## thermal ALD of MoSi2 on Si-terminated hexagonal MoSi2(10-11) from MoH2Cp2, then SiH4, then H2, doses: 10 Pa for 2 s then 100 Pa for 10 s then 100 Pa for 10 s, with 5 s purges
a mean-field microkinetic model on optB88-vdW//rev-vdW-DF2 (worse than guessing on published processes) results
remark: this model missed its lab check; growth from the precursor alone may be false; the model has no sink for the precursor's carbon, so any that stays limits growth; self-limited growth, with solid SiC favoured
net Mo growth per cycle (400 °C): 2.3 atoms/nm²
net Si growth per cycle (400 °C): 4.6 atoms/nm²

## thermal atomic layer deposition of molybdenum on Mo(321) from Mo(η3-allyl)Cp(CO)2 with H2O as the co-reactant, doses: 10 Pa for 2 s then 100 Pa for 10 s, with 5 s purges
a mean-field microkinetic model on rev-vdW-DF2 (worse than guessing on published processes) results
remark: this model missed its lab check; every site acts as a step edge in the model; the precursor already loosens a ligand as it lands; the model has no sink for the precursor's carbon, so any that stays limits growth; saturation is unsure, as dense layers rebuild the surface; self-limited growth, with solid Mo2C favoured
net Mo growth per cycle (300 °C): 1.4 atoms/nm²